{"formula": "rhombohedral LaAlO3", "sg": "R-3c", "case": "substitutional Co on the Al site", "xc": "r²SCAN", "local magnetic moment on the Co atom in charge state +1, within its PAW sphere [μB]": 0.88, "local magnetic moment on the Co atom in charge state -1, within its PAW sphere [μB]": 2.64, "local magnetic moment on the Co atom in charge state -2, within its PAW sphere [μB]": 1.98}